CrCu₂Pt₈ (C2/m) by DFT (r2SCAN) -> Pt–Cu nearest-neighbor distance 2.66 angstrom, Pt–Pt nearest-neighbor distance 2.69 angstrom, Cr–Pt nearest-neighbor distance 2.70 angstrom
As₂CaCdNa₂ (Pmc2₁) by DFT (r2SCAN) -> conduction-band effective mass 0.11 m₀
Co₂RhTa₂ (P4/mbm) by DFT (r2SCAN) -> interband contribution to ε2 at 3 eV 26, interband contribution to ε2 at 5 eV 14
Ga₂RhRuY (I4̄m2) by DFT (r2SCAN) -> EFG tensor eigenvalue Vzz for Y -9.03 ×10²¹ V/m², ηQ(Y) 0.00, EFG tensor eigenvalue Vzz for Ru 6.99 ×10²¹ V/m², ηQ(Ru) 0.00, Ru quadrupolar coupling constant CQ (absolute value) 77.8 MHz, Ru NQR frequency ν_NQR (highest line) 23.3 MHz
Mg₂Rh₄SnY (R3̄m) by DFT (r2SCAN) -> hyperbolic bandwidth 0.00 eV, ⟨ε2^inter⟩ (800–2500 nm) 36
AuCu₄La (F4̄3m) by DFT (r2SCAN) -> R at λ = 450 nm 52 %, R at λ = 550 nm 60 %, R at λ = 633 nm 47 %, R at λ = 650 nm 43 %
Br₂Mg₂Se (P3̄m1) by r2SCAN+rVV10 -> mn* parallel to the (001) plane 0.35 m₀, electron effective mass me* along the c direction 0.87 m₀
GaTiSnCl6 (C2) by r2SCAN+U+rVV10 -> Ti quadrupolar coupling constant CQ (absolute value) 30.2 MHz, Ti NQR frequency ν_NQR (highest line) 6.47 MHz, EFG tensor eigenvalue Vzz for Sn 6.00 ×10²¹ V/m², ηQ(Sn) 0.96
Ra₅S₆Sr (C2/m) by r2SCAN+rVV10 -> computed VBM–CBM gap 2.7 eV
As₄La₂NbRh₃ (P4̄m2) by DFT (r2SCAN) -> Nb quadrupolar coupling constant CQ (absolute value) 21.0 MHz, Nb NQR frequency ν_NQR (highest line) 3.50 MHz
Br₄OW (I4/m) by r2SCAN+rVV10 shifted to the HSE06 gap -> computed absorption onset energy minus bandgap 0.01 eV, E_onset (direct absorption, α = 10/μm) 1.94 eV, direct optical absorption coefficient α at λ = 589 nm 26 per μm, η_max of an ideal 0.5 μm thick solar cell (direct transitions only) 28.3 %
LiVO(PO₄)·2H₂O (Cmce) by r2SCAN+U -> magnetisation μ0M 0.091 T
Cu₃O₆Sc (Cmmm) by DFT (r2SCAN) -> mean net atomic charge of Cu from Bader analysis 1.39 e, mean net atomic charge of Sc from Bader analysis 2.13 e, mean net atomic charge of O from Bader analysis -1.05 e
Ag₃NiS₈Sb₃ (R3̄m) by DFT (r2SCAN) -> number of 4d electrons per silver atom in filled states 9.8, Ag 4d-band center vs. EF (occupied states) -3.98 eV, number of 3d electrons per nickel atom in filled states 8.4, Ni 3d-band center vs. EF (occupied states) -2.57 eV, number of 5s electrons per antimony atom in filled states 1.8, Sb 5s-band center vs. EF (occupied states) -8.98 eV
KPtNpS3 (Cmcm) by DFT (r2SCAN) -> atomic volume 24 Å³/atom
Cl₆InSnTb (P312) by r2SCAN+rVV10 -> conduction-band effective mass 1.70 m₀